Simulation summary

Calculations on silicon atoms randomly occupying tungsten lattice sites in tetragonal ditungsten nitride (No. 141) (3.1 per 100 lattice sites, or 5% of the W sites) with DFT (PBEsol) (remark: many defects may have changed form on relaxing) yield a closest Si···Si contact of 2.34 Å, a closest Si···N contact of 1.75 Å, a closest Si···W contact of 2.43 Å, a closest N···N contact of 2.43 Å, a closest N···W contact of 2.02 Å and a closest W···W contact of 2.58 Å.
Calculations on silicon atoms randomly occupying hafnium lattice sites in cubic hafnium nitride (No. 225) (5.8 per 100 lattice sites, or 12% of the Hf sites) with DFT (PBEsol) yield a closest Si···Si contact of 2.26 Å, a closest Si···Hf contact of 2.72 Å, a closest Si···N contact of 1.75 Å, a closest Hf···Hf contact of 3.00 Å, a closest Hf···N contact of 2.14 Å and a closest N···N contact of 2.50 Å.
Calculations on vacancies created by randomly removing Si atoms in orthorhombic Rh2Si (No. 62) (6.2 per 100 lattice sites, or 19% of the Si sites) with DFT (PBEsol) (remark: the perfect host distorts too) yield a closest Si···Si contact of 3.10 Å, a closest Si···Rh contact of 2.36 Å and a closest Rh···Rh contact of 2.53 Å.
Calculations on silicon atoms randomly occupying cobalt lattice sites in hexagonal cobalt (No. 194) (3.1 per 100 lattice sites, begun with parallel moments) with DFT (PBEsol) yield a closest Si···Si contact of 2.62 Å, a closest Si···Co contact of 2.39 Å and a closest Co···Co contact of 2.40 Å.
With DFT (PBEsol), we obtain for randomly placed Si atoms on Ir sites in Ir (Fm-3m) (5.8 per 100 lattice sites) a closest Si···Si contact of 2.91 Å, a closest Si···Ir contact of 2.47 Å and a closest Ir···Ir contact of 2.61 Å.
With DFT (PBEsol), we obtain for hafnium atoms randomly occupying silicon lattice sites in tetragonal dihafnium silicide (No. 140) (6.2 per 100 lattice sites, or 19% of the Si sites) a closest Si···Si contact of 2.50 Å, a closest Si···Hf contact of 2.60 Å and a closest Hf···Hf contact of 2.74 Å.
With DFT (PBEsol), we obtain for amorphous W5Si3 (melt-quenched) (remark: a learned potential made the glass) a Si–Si distance of closest approach of 2.28 Å, a Si–W distance of closest approach of 2.35 Å and a W–W distance of closest approach of 2.46 Å.
With DFT (PBEsol), we obtain for vacancies created by randomly removing Si atoms in orthorhombic titanium monosilicide (No. 62) (3.1 per 100 lattice sites, or 6% of the Si sites) a closest Si···Si contact of 2.36 Å, a closest Si···Ti contact of 2.50 Å and a closest Ti···Ti contact of 3.07 Å.
With DFT (PBEsol), we obtain for vacancies created by randomly removing Si atoms in orthorhombic nickel monosilicide (No. 62) (3.1 per 100 lattice sites, or 6% of the Si sites) (remark: a cell changed shape, which a film might not allow) a closest Si···Si contact of 2.48 Å, a closest Si···Ni contact of 2.20 Å and a closest Ni···Ni contact of 2.53 Å.
Calculations on antisite disorder in Ti5Si3 (P63/mcm) (long-range order parameter 0.76, where 1 is ordered and 0 random) with DFT (PBEsol) yield a closest Si···Si contact of 2.29 Å, a closest Si···Ti contact of 2.36 Å and a closest Ti···Ti contact of 2.46 Å.
With DFT (PBEsol), we obtain for vacancies created by randomly removing Si atoms in orthorhombic platinum silicide (No. 62) (3.0 per 100 lattice sites, or 6% of the Si sites) (remark: the perfect host distorts too) a closest Si···Si contact of 2.67 Å, a closest Si···Pt contact of 2.32 Å and a closest Pt···Pt contact of 2.76 Å.
With DFT (PBEsol), we obtain for vacancies created by randomly removing Si atoms in orthorhombic dinickel silicide (No. 62) (3.1 per 100 lattice sites, or 9% of the Si sites) a closest Si···Si contact of 2.94 Å, a closest Si···Ni contact of 2.23 Å and a closest Ni···Ni contact of 2.41 Å.
Calculations on amorphous Mo60Si15N25 (melt-quenched) with DFT (PBEsol) (remark: a learned potential made the glass) yield a Si–Si distance of closest approach of 2.27 Å, a Si–N distance of closest approach of 1.76 Å, a Si–Mo distance of closest approach of 2.37 Å, a N–N distance of closest approach of 2.36 Å, a N–Mo distance of closest approach of 1.93 Å and a Mo–Mo distance of closest approach of 2.42 Å.
Calculations on disorder due to antisite defects in tetragonal ditantalum silicide (No. 140) (long-range order parameter 0.74, where 1 is ordered and 0 random) with DFT (PBEsol) yield a closest Si···Si contact of 2.23 Å, a closest Si···Ta contact of 2.44 Å and a closest Ta···Ta contact of 2.52 Å.
Calculations on vacancies created by randomly removing Si atoms in cubic osmium monosilicide (No. 221) (6.1 per 100 lattice sites, or 12% of the Si sites) with DFT (PBEsol) yield a closest Si···Si contact of 2.78 Å, a closest Si···Os contact of 2.39 Å and a closest Os···Os contact of 2.36 Å.
Calculations on disorder due to antisite defects in hexagonal palladium silicide (No. 189) (long-range order parameter 0.76, where 1 is ordered and 0 random) with DFT (PBEsol) (remark: the lattice partly rebuilt itself on relaxing; a cell changed shape, which a film might not allow; not fully relaxed) yield a closest Si···Si contact of 2.34 Å, a closest Si···Pd contact of 2.23 Å and a closest Pd···Pd contact of 2.56 Å.